{"formula": "PbSn2SSe2", "sg": "P3m1", "xc": "vdW-DF-cx", "Voigt–Reuss–Hill shear modulus [GPa]": 31.07, "VRH-averaged elastic modulus E [GPa]": 78.70, "elastic stiffness constant C11 [GPa]": 95.80, "elastic stiffness constant C12 [GPa]": 28.93, "elastic stiffness constant C13 [GPa]": 43.91, "elastic stiffness constant C33 [GPa]": 80.02}